| Crystal | Space group | System | Method | Remark | Result |
|---|---|---|---|---|---|
| Cl at the (10-12)[1-210] symmetric tilt grain boundary in hcp Ru | - | with 1.46 solute atoms per square nanometre | RPBE | the same calculation in r2SCAN missed its lab check | segregation energy from its most stable site in bulk Ru (negative if bound) (most stable site) -0.91 eV |
| beta-trisilicon tetranitride | P63/m, No. 176 | Rh_i defect, charge -1, atom: Si with 4 N at 1.76 to 1.81 Å and 1 Rh at 2.46 Å, 2.5 Å from the defect | PBEsol ΔSCF on r2SCAN geometries | such values missed their lab check; the frozen core may make Si's shifts 10 to 20% too large | core-level Si 2p binding-energy shift (relative to the perfect crystal) -0.88 eV |
| F atom loss from gas-phase SiF2(OH)⁻ to give SiF(OH)⁻ | - | - | ωB97M-V//ωB97X-D3(BJ) | not checked against measurements | dissociation energy at 0 K 6.63 eV |
| Sn substituting for Ta in amorphous Ta75Si25 | - | average over sites | PBEsol on r2SCAN geometries | not checked against measurements; a learned potential made the glass | substitution energy (against bulk Sn and bulk Ta) 1.06 eV |
| HfF4(100) | - | reaction Hf(acac)3* + F* + Sn(acac)2(g) → Hf(acac)4* + SnF(acac)(g) at a top Hf atom (originally bonded to 6 F), 1.52 nm² cell | ωB97M-V//r2SCAN+rVV10 | not checked against measurements; a state may be metastable; crowded by its periodic images | reaction energy of the ligand's uptake 0.53 eV |
| isolated Y⁰–Zr⁰ atom pair | - | ΔE = E_pair − ΣE_atom, lowest electronic state identified | scalar-relativistic PBE0 | not checked against measurements | interaction energy (2.2 Å apart) -1.424 eV; interaction energy (2.4 Å apart) -1.689 eV |
| Ni in place of one Pt atom 1.0 Å below the Si-terminated PtSi(011) surface | - | axes b < a < c | rev-vdW-DF2 | this method missed its lab check on pure metals | substitution energy (Ni taken from ferromagnetic solid Ni, Pt returned to solid Pt) 0.53 eV; segregation energy (from the like site 4.0 Å deep, negative if this site is favored) 0.22 eV |
| the gas-phase reaction Ti(OtBu)4 + H2O → Ti(OH)(OtBu)3 + tBuOH | - | - | transition-state theory on ωB97M-V//PBE0-D3(BJ) | not checked against measurements; the barrier from the reactants' complex may be much higher | log10 of the rate per molecule in s⁻¹ under 100 Pa of the co-reactant (200 °C) -1.6; log10 of the rate per molecule in s⁻¹ under 100 Pa of the co-reactant (300 °C) -1.1; log10 of the rate per molecule in s⁻¹ under 100 Pa of the co-reactant (400 °C) -0.7 |